Calculated properties

Ru3IrSb6As3Te3 (R3) (temperature: 300, grain: 50) was studied in Boltzmann equation in PET-MAD, on a structure that the potential relaxed and DFT didn't, where its mean LTC in 50 nm grains at room temperature from Boltzmann transport calculations using a machine-learned force field equals 2.98 W m-1 K-1.
In7As5S3 (Cm) (temperature: 300, grain: 50) was studied in Boltzmann equation in PET-MAD, on a structure that the potential relaxed and DFT didn't, where its mean LTC in 50 nm grains at room temperature from Boltzmann transport calculations using a machine-learned force field equals 2.11 W m-1 K-1.
SrThAs2 (I41/amd) (temperature: 300, grain: 50) was studied in Boltzmann equation in PET-MAD, on a structure that the potential relaxed and DFT didn't, where its mean LTC in 50 nm grains at room temperature from Boltzmann transport calculations using a machine-learned force field equals 3.66 W m-1 K-1.
Within Boltzmann equation in PET-MAD, on a structure that the potential relaxed and DFT didn't, ordered Hg0.5Cd0.5S (I-42d) (temperature: 300, grain: 50) is found to have a mean LTC in 50 nm grains at room temperature from Boltzmann transport calculations using a machine-learned force field of 0.53 W m-1 K-1.
Within Boltzmann equation in PET-MAD, on a structure that the potential relaxed and DFT didn't, BaNiO3 (P63/mmc) (temperature: 300, grain: 50) is found to have a mean LTC in 50 nm grains at room temperature from Boltzmann transport calculations using a machine-learned force field of 11.53 W m-1 K-1.
Within Boltzmann equation in PET-MAD, on a structure that the potential relaxed and DFT didn't, LaCuO2 (R-3m) (temperature: 300, grain: 50) is found to have a mean LTC in 50 nm grains at room temperature from Boltzmann transport calculations using a machine-learned force field of 5.09 W m-1 K-1.
Within Boltzmann equation in PET-OMat, on a structure that the potential relaxed and DFT didn't, NaFe2AuO4 (P-3m1) (temperature: 300, grain: 50) is found to have a mean LTC in 50 nm grains at room temperature from Boltzmann transport calculations using a machine-learned force field of 6.10 W m-1 K-1.
Within Boltzmann equation in PET-MAD, on a structure that the potential relaxed and DFT didn't, HgGa2SiAs4 (I-42m) (temperature: 300, grain: 50) is found to have a mean LTC in 50 nm grains at room temperature from Boltzmann transport calculations using a machine-learned force field of 3.36 W m-1 K-1.
Within Boltzmann equation in PET-MAD, on a structure that the potential relaxed and DFT didn't, KYTe2 (R-3m) (temperature: 300, grain: 50) is found to have a mean LTC in 50 nm grains at room temperature from Boltzmann transport calculations using a machine-learned force field of 2.21 W m-1 K-1.
Within Boltzmann equation in PET-MAD, on a structure that the potential relaxed and DFT didn't, HgIn2SiAs4 (I-42m) (temperature: 300, grain: 50) is found to have a mean LTC in 50 nm grains at room temperature from Boltzmann transport calculations using a machine-learned force field of 2.06 W m-1 K-1.
ZnNiPtO4 (Imma) (temperature: 300, grain: 50) was studied in Boltzmann equation in PET-OMat, on a structure that the potential relaxed and DFT didn't, where its mean LTC in 50 nm grains at room temperature from Boltzmann transport calculations using a machine-learned force field equals 8.33 W m-1 K-1.
CuVO2 (R-3m) (temperature: 300, grain: 50) was studied in Boltzmann equation in PET-OMat, on a structure that the potential relaxed and DFT didn't, where its mean LTC in 50 nm grains at room temperature from Boltzmann transport calculations using a machine-learned force field equals 10.24 W m-1 K-1.
LuScPt2Sb2 (I-42d) (temperature: 300, grain: 50) was studied in Boltzmann equation in PET-MAD, on a structure that the potential relaxed and DFT didn't, where its mean LTC in 50 nm grains at room temperature from Boltzmann transport calculations using a machine-learned force field equals 2.83 W m-1 K-1.
Within Boltzmann equation in PET-MAD, on a structure that the potential relaxed and DFT didn't, delafossite CuInO2 (temperature: 300, grain: 50) is found to have a mean LTC in 50 nm grains at room temperature from Boltzmann transport calculations using a machine-learned force field of 8.29 W m-1 K-1.
TiW3O8 (P63mc) (temperature: 300, grain: 50) was studied in Boltzmann equation in PET-MAD, on a structure that the potential relaxed and DFT didn't, where its mean LTC in 50 nm grains at room temperature from Boltzmann transport calculations using a machine-learned force field equals 4.55 W m-1 K-1.
Within Boltzmann equation in PET-MAD, on a structure that the potential relaxed and DFT didn't, Pt2TiO6 (Pbcn) (temperature: 300, grain: 50) is found to have a mean LTC in 50 nm grains at room temperature from Boltzmann transport calculations using a machine-learned force field of 8.84 W m-1 K-1.
Within Boltzmann equation in PET-OMat, on a structure that the potential relaxed and DFT didn't, MnGa2O4 (Fd-3m) (temperature: 300, grain: 50) is found to have a mean LTC in 50 nm grains at room temperature from Boltzmann transport calculations using a machine-learned force field of 5.36 W m-1 K-1.
Lu2MnO4 (Fd-3m) (temperature: 300, grain: 50) was studied in Boltzmann equation in PET-OMat, on a structure that the potential relaxed and DFT didn't, where its mean LTC in 50 nm grains at room temperature from Boltzmann transport calculations using a machine-learned force field equals 4.61 W m-1 K-1.
Within Boltzmann equation in PET-MAD, on a structure that the potential relaxed and DFT didn't, Y4Ni3ZrO14 (R-3m) (temperature: 300, grain: 50) is found to have a mean LTC in 50 nm grains at room temperature from Boltzmann transport calculations using a machine-learned force field of 2.39 W m-1 K-1.
Within Boltzmann equation in PET-OMat, on a structure that the potential relaxed and DFT didn't, NaVSi2O6 (C2/c) (temperature: 300, grain: 50) is found to have a mean LTC in 50 nm grains at room temperature from Boltzmann transport calculations using a machine-learned force field of 4.14 W m-1 K-1.
IrSbTe (P213) (temperature: 300, grain: 50) was studied in Boltzmann equation in PET-MAD, on a structure that the potential relaxed and DFT didn't, where its mean LTC in 50 nm grains at room temperature from Boltzmann transport calculations using a machine-learned force field equals 6.32 W m-1 K-1.
Within Boltzmann equation in PET-MAD, on a structure that the potential relaxed and DFT didn't, AgGaGe2P4 (I-4) (temperature: 300, grain: 50) is found to have a mean LTC in 50 nm grains at room temperature from Boltzmann transport calculations using a machine-learned force field of 4.23 W m-1 K-1.
Within Boltzmann equation in PET-MAD, on a structure that the potential relaxed and DFT didn't, Y2Pt2O5 (P42/m) (temperature: 300, grain: 50) is found to have a mean LTC in 50 nm grains at room temperature from Boltzmann transport calculations using a machine-learned force field of 3.53 W m-1 K-1.
Within Boltzmann equation in PET-MAD, on a structure that the potential relaxed and DFT didn't, Cu3VTeS3 (R3m) (temperature: 300, grain: 50) is found to have a mean LTC in 50 nm grains at room temperature from Boltzmann transport calculations using a machine-learned force field of 2.27 W m-1 K-1.